Calculated properties

* triclinic ordered NI<sub>0.5</sub>Br<sub>0.5</sub>Cl in P-1: r2SCAN+D4 enthalpy of mixing ΔH<sub>mix</sub> from the P-1 end members NBrCl and NICl 0.860 meV atom⁻¹